DFT results

Within r2SCAN, MgIn (P4/mmm, #123) is found to have a density of 5.09 g/cm3, a signed distance to the hull of all other phases (positive above) of -10 meV/atom, a cohesive energy of 2.19 eV per atom and a D(E_F) of 0.35 per eV per atom.
ErCoSi₂ (I4₁/amd, #141) was studied in r2SCAN+rVV10, where its density equals 7.52 g/cm3, its signed distance to the hull of all other phases (positive above) equals 6 meV/atom and its D(E_F) equals 0.42 per eV per atom.
Within r2SCAN+rVV10, Cs2Ge3O7 (P-421m) is found to have a density of 4.66 g/cm3, a signed distance to the hull of all other phases (positive above) of 35 meV/atom and a cohesive energy of 4.73 eV per atom.
Within r2SCAN, TlLuW2O8 (P-3m1) is found to have a density of 6.32 g/cm3, a signed distance to the hull of all other phases (positive above) of 47 meV/atom and a cohesive energy of 6.28 eV per atom.